First-principles data

With LAK ΔSCF on r2SCAN geometries, we obtain for an In atom (with a share of the trapped electrons; neighbours O at 2.21, 2.24, 2.27, 2.37, 2.39 and 2.41 Å; nearest metal In at 2.86 Å; 3.55 Å from the defect) at an O vacancy holding one H (charge -1; as H on metal; the missing O was bonded to 2 In and 1 Zn; nearest metals In at 2.0 Å, Zn at 2.3 Å, In at 2.5 Å, Ga at 2.8 Å and Ga at 3.4 Å) in a-In–Ga–Zn–O with cation ratio In:Ga:Zn = 3:2:1 (remark: not checked against measurements; a learned potential made the glass; it may ionize in a larger cell; metals trap two of the electrons, and in HSE06 such forms are almost never as stable as charge +1; without the cell's charged background, about 0.2 eV higher per unit of positive charge) a core-level In 3d binding-energy shift (relative to its element's mean in the defect-free film) of -0.07 eV. Calculations on an In atom (with a share of the trapped electrons; neighbours O at 2.06, 2.15, 2.30 and 2.40 Å; H at 1.75 Å; nearest metal Ga at 3.24 Å; 1.75 Å from the defect) at an O vacancy holding one H (charge -1; as H on metal; the missing O was bonded to 3 In; nearest metals Ga at 1.6 Å, In at 2.1 Å, In at 2.1 Å, In at 2.2 Å and In at 3.9 Å) in a-In–Ga–Zn–O with cation ratio In:Ga:Zn = 10:1:1 with LAK ΔSCF on r2SCAN geometries (remark: not checked against measurements; a learned potential made the glass; it may ionize in a larger cell; metals trap two of the electrons, and in HSE06 such forms are almost never as stable as charge +1; without the cell's charged background, about 0.2 eV higher per unit of positive charge) yield a core-level In 3d binding-energy shift (relative to its element's mean in the defect-free film) of -0.06 eV. Calculations on C on O's site next to F on O's site in bixbyite In2O3 [Ia-3] (charge -1, atom: In with 1 C at 2.12 Å, 4 O at 2.12 to 2.32 Å and 1 F at 2.66 Å, 2.1 Å from the defect) with PBEsol ΔSCF on r2SCAN geometries (remark: such values missed their lab check, which had only other elements) yield a core-level In 3d binding-energy shift (relative to the same site in the perfect crystal) of -0.76 eV and a core-level In 3d binding-energy shift (relative to the mean over In's sites in the perfect crystal) of -0.75 eV. With HSE06 ΔSCF on r2SCAN geometries, we obtain for an In atom (neighbours O at 2.14, 2.16, 2.16, 2.27 and 2.34 Å; H at 1.99 Å; nearest metal Ga at 3.12 Å; 1.99 Å from the defect) at an O vacancy holding one H (charge +1; as H on metal; the missing O was bonded to 3 In; nearest metals In at 2.1 Å, In at 2.2 Å, In at 2.4 Å, In at 3.1 Å and In at 3.2 Å) in amorphous In-Ga-Zn oxide (In:Ga:Zn = 4:2:3) (remark: not checked against measurements; a learned potential made the glass; without the cell's charged background, about 0.2 eV higher per unit of positive charge) a core-level In 3d binding-energy shift (relative to its element's mean in the defect-free film) of 0.27 eV. Calculations on an In atom (with a share of the trapped electrons; neighbours O at 2.12, 2.19, 2.20, 2.28 and 2.28 Å; nearest metal In at 2.96 Å; 2.07 Å from the defect) at an O vacancy holding one H (charge -1; as H on metal; the missing O was bonded to 3 In; nearest metals In at 1.6 Å, In at 2.1 Å, In at 2.2 Å, Ga at 2.9 Å and Ga at 3.5 Å) in InGaZnO₄ quenched into the amorphous state at 3 K ps⁻¹ with HSE06 ΔSCF on r2SCAN geometries (remark: not checked against measurements; a learned potential made the glass; metals trap two of the electrons, and in HSE06 such forms are almost never as stable as charge +1; without the cell's charged background, about 0.2 eV higher per unit of positive charge) yield a core-level In 3d binding-energy shift (relative to its element's mean in the defect-free film) of -0.59 eV. Calculations on an In atom (bonded to 4 O at 2.07 to 2.42 Å and 1 N at 2.10 Å; bonded to the added N; 2.3 Å into the amorphous In2O3 from the interface) at an O vacancy with added NH (charge 0; 1.0 Å into the amorphous In2O3 from the interface) in a stack of amorphous HfO2 on amorphous In2O3 with PBEsol ΔSCF on HSE06 geometries (remark: atoms' shifts narrowly missed their lab check; one small model of the interface) yield a core-level In 3d binding-energy shift (relative to the same atom without the defect) of -0.12 eV, an initial-state part of the In 3d shift (relative to the same atom without the defect) of -0.06 eV and a final-state (screening) part of the In 3d shift (relative to the same atom without the defect) of -0.06 eV. Calculations on an In atom (with a share of the trapped electrons; neighbours O at 2.12, 2.16, 2.33 and 2.39 Å; nearest metal Ga at 2.64 Å; 2.3 Å from the defect) at an O vacancy holding one H (charge -1; as H on metal; the missing O was bonded to 2 In and 2 Zn; nearest metals Zn at 2.0 Å, In at 2.3 Å, In at 2.4 Å, Ga at 2.5 Å and Zn at 2.6 Å) in a-In–Ga–Zn–O with cation ratio In:Ga:Zn = 3:1:1 with HSE06 ΔSCF on r2SCAN geometries (remark: not checked against measurements; a learned potential made the glass; it may ionize in a larger cell; metals trap two of the electrons, and in HSE06 such forms are almost never as stable as charge +1; without the cell's charged background, about 0.2 eV higher per unit of positive charge) yield a core-level In 3d binding-energy shift (relative to its element's mean in the defect-free film) of -0.13 eV. Calculations on an In atom (bonded to 6 O at 2.10 to 2.30 Å; 2.4 Å into the amorphous In3GaZn2O8 from the interface) in a stack of amorphous HfO₂ on an amorphous In₃GaZn₂O₈ substrate with PBEsol ΔSCF on HSE06 geometries (remark: atoms' shifts narrowly missed their lab check; one small model of the interface) yield a core-level In 3d binding-energy shift (relative to the mean line inside the amorphous In3GaZn2O8) of -0.13 eV, an initial-state part of the In 3d shift (relative to the mean line inside the amorphous In3GaZn2O8) of -0.15 eV and a final-state (screening) part of the In 3d shift (relative to the mean line inside the amorphous In3GaZn2O8) of 0.02 eV.